Computed values

Q: What does MS-PBEl give for the neutral V_Hf defect in trigonal ordered Hf0.5Zr0.5As0.5P0.5 in P-3m1 (32-atom simulation cell)?
A: The mean density of states in a window of roughly ±0.4 eV centred on E_F is 0.353 states/eV per atom.